Computed values

HSE gives thallium silver oxide (TlAgO2) (#166) (temperature: 300) a lattice thermal conductivity along c at 300 K by the Boltzmann equation in HSE06 of 11.60 W/(m K).
r²SCAN gives intermetallic MnCu4Sn (#216) a theoretical band gap of 0.0 eV.